First-principles data

* substitutional N on an O site with added H near the amorphous Al2O3/amorphous In3GaZn2O8 interface, 2.4 Å from interface 1 on the amorphous In3GaZn2O8 side: DFT (r2SCAN) (remark: one site in one model; the passivant doesn't stay bonded at the defect; its depth differs with its charge; this method missed its lab check) O–H interatomic distance, q = +6 0.994 Å, harmonic O-H stretch wavenumber, charge state +6 3152 cm^-1, anharmonic ν̃(O–H) stretch, charge state +6 2786 cm^-1, harmonic O–D stretching frequency, charge state +6 2294 cm^-1, anharmonic O-deuterium stretching vibrational frequency in the +6 charge state 2105 cm^-1
* Ge dangling bond (backed by two O and one Ge) with added OH near the interface of GeO2 on Ge(001) (model 2), 1.2 Å from interface 1 on the amorphous GeO2 side: DFT (r2SCAN) (remark: one site in one model; this method missed its lab check) O–H interatomic distance, q = 0 0.971 Å, harmonic O-H stretch wavenumber, charge state 0 3677 cm^-1, anharmonic ν̃(O–H) stretch, charge state 0 3491 cm^-1, harmonic O–D stretching frequency, charge state 0 2677 cm^-1, anharmonic O-deuterium stretching vibrational frequency in the 0 charge state 2578 cm^-1